(101)-oriented SiO2 in the alpha-cristobalite phase with 4.9 surface F atoms per nm², etch step (*O)2SiF2 + HCl(g) → (*O)SiClF2 + *OH (HCl breaking the Si-O back bond; once the site has reacted with 1 HF), 1.63 nm² cell; HSE06-D3(BJ)//r2SCAN+rVV10 with a ωB97M-V cluster correction (remark: not checked against measurements); reactant adsorption energy (negative if bound) -0.19 eV; ΔE (separated reactants → product) 0.40 eV
Si(100)-(2×1):F with one F per dimer atom, etch step F2(g) → F (on a further Si and a further Si) + F (on a further Si), with the surface's Si-Si parted (the first reaction of F2 near the Si-O back bond of (*O)2(*SiF)SiF; O inserted in two of its back bonds), 1.18 nm² cell; r2SCAN+rVV10 (remark: not checked against measurements); reactant adsorption energy (negative if bound) -0.18 eV; ΔE (separated reactants → product) -6.02 eV